A Co-for-Si substitution in Si<sub>2</sub>N<sub>2</sub>O (Cmc2<sub>1</sub>, orthorhombic) (charge 0, spin 5/2, about C1 symmetry, nucleus: Co with 1 O at 1.78 Å and 3 N at 1.81 to 1.84 Å, part of the defect and with the most spin) was studied in r²SCAN on HSE06 geometries (remark: not checked against measurements), where its e²Qq/h (⁵⁹Co) equals 35.8 MHz. Within r²SCAN+rVV10//rev-vdW-DF2, H<sub>2</sub>O* → OH* + H* on Mo(110) precovered with 1.8 CH<sub>2</sub>CHCHCH<sub>2</sub>/nm² (1.12 nm² of surface per periodic cell) (remark: the same calculation in rev-vdW-DF2 missed its lab check on clean surfaces' barriers; the layer has a lower arrangement that the search missed; any barrier to entering the layer is left out) is found to have a transition-state energy referenced to the vapour-phase reactant of -0.38 eV. the gas-phase dissociation MgCp(SiMe3)⁻ → Mg(SiMe3)⁻ + Cp was studied in ωB97M-V//ωB97X-D3(BJ) (remark: not checked against measurements; the ion is at best metastable), where its dissociation energy D_0 equals 2.64 eV. Within r²SCAN, a Zn atom (bonded to 4 O; 2.85 Å from the defect) at an O vacancy holding one H (charge +1; as H on metal; the missing O was bonded to 2 Ga and 1 Zn; nearest metals Ga at 1.8 Å, Ga at 1.9 Å, Zn at 2.6 Å, Zn at 2.9 Å and Ga at 3.3 Å) in a-Ga-Zn-O (cation ratio Ga:Zn = 1:1) (remark: not checked against measurements; a learned potential made the glass; without the cell's charged background, about 0.2 eV higher per unit of positive charge; with the core hole its sign may differ) is found to have an initial-state Zn 1s core-level shift (CLS) from the mean Zn binding energy in the defect-free film of -0.07 eV and an initial-state ΔBE(Zn 1s) vs. the same atom without the defect of -0.34 eV. Within PBE0-D3(BJ)/SMD//B3LYP-D4, Al–As bond oxidation in AlCl2(H2O)-AsH2 (AlAs cluster model) by aqueous Br2 (multistep oxidation in 1 M etchant with 3 extra explicit solvent waters) (remark: this method missed its lab check; rough, as its top isn't a saddle; the metal has fewer neighbors than in many solids, so may react far more easily than its film; the metal may hold too few waters; ωB97M-V's barriers on metals are below measured ones) is found to have an effective activation Gibbs energy at 25 °C (maximum rise above the lowest preceding minimum, reactants included) of 4.7 kJ mol⁻¹ and a log₁₀(k<sub>TST</sub>/s⁻¹) per bond (25 °C, [etchant] = 1 M) of 12.0. Within r²SCAN with half a core hole, an O atom (neighbours Ga at 1.85 Å (which has 5 O), Ga at 2.02 Å (5 O), In at 2.19 Å (6 O), In at 2.31 Å (6 O)) in amorphous In-Ga oxide (In:Ga = 1:1) (defect-free, quenched sample 8, 1 eV broadening, energy scale calibrated to ZnO's measured peak) (remark: such values missed their lab check; a learned potential made the glass) is found to have a photon energy at which the O K-edge absorption cross section first reaches 0.25 Mb of 532.75 eV, a centre of gravity of the oxygen K-edge X-ray absorption spectrum over 528–548 eV of 538.92 eV, an O K-edge NEXAFS peak position (1st of 2) of 536.3 eV and a hν at the 2nd of 2 O K-edge absorption maxima of 539.5 eV. Within r²SCAN+rVV10, the band of the O-H stretch of hydrogen-bonded OH bonded to Hf and Si (one mode per cell) at the reacting site before the step O-HfI3* + H2S → O-HfI2(SH)* + HI (earlier: HfI4 binds at O-H and loses I as HI) on (101) surface of α-cristobalite SiO<sub>2</sub> with 4.9 Q³ silanols/nm² (cell covering 1.6 square nanometres) (remark: such values missed their lab check in r2SCAN+rVV10; rough for a hydrogen-bonded group) is found to have an anharmonicity-corrected wavenumber (Morse model) of 3273 cm^-1. Within rev-vdW-DF2, inward diffusion of H at the Si-terminated C49-TiSi<sub>2</sub>(021) surface (axes a < c < b, 1.2 H atoms/nm², from its most stable site on the surface to that up to 2.37 Å deep) (remark: not checked against measurements; the real surface would probably be partly covered by its own adatoms; the highest saddle was missed, so the barrier is only a lower bound; the saddle leads back to the surface on both sides, so it isn't this hop's and may be wrong) is found to have a pre-exponential factor at 300 °C of 1.1e+13 s⁻¹. Within r²SCAN, an O atom (bonded to 2 In and 2 Ga; 2.72 Å from the defect) at an O vacancy holding two H (charge 0; as two H on metals; the missing O was bonded to 2 In, 1 Ga and 1 Zn; nearest metals Zn at 1.7 Å, Ga at 2.0 Å, In at 2.8 Å, In at 2.8 Å and In at 3.2 Å) in amorphous In-Ga-Zn oxide (In:Ga:Zn = 3:2:1) (remark: such values missed their lab check; a learned potential made the glass; includes a lasting rearrangement of the glass) is found to have a C_Q (e²qQ/h) of ¹⁷O of -2.31 MHz and a η<sub>Q</sub> of 0.77. Ta self-diffusion along the Σ7 (321)[-111] symmetric tilt grain boundary in bcc Ta was studied in GGA-PBEsol (remark: the same calculation in r2SCAN missed its lab check; metastable, as the host can rebuild around the defect; may depend on the cell's width), where its energy barrier for migration of tantalum self-interstitials parallel to [1-45] equals 1.90 eV. An F atom (bonded to Ta; F-Ta 1.84 Å) of intact adsorbed TaF5 on Si(100)-(2×1), with one H on each dimer atom (coverage 0.85 per nm²) was studied in HSE06 ΔSCF on r²SCAN+rVV10 geometries (remark: not checked against measurements), where its F 1s CLS relative to gas-phase TaF<sub>5</sub> (F bonded to Ta, averaged over 5 atoms) equals -1.64 eV. An O atom (bonded to 2 Ga and 1 Zn; 3.08 Å from the defect) at an O vacancy holding two H (charge 0; as two H on metals; the missing O was bonded to 3 Ga; nearest metals Ga at 1.7 Å, Ga at 1.9 Å, Ga at 2.1 Å, Zn at 2.9 Å and Ga at 3.0 Å) in amorphous Ga-Zn oxide (Ga:Zn = 5:1) was studied in HSE06 on r²SCAN geometries (remark: such values missed their lab check; a learned potential made the glass), where its C_Q (e²qQ/h) of ¹⁷O equals 5.87 MHz.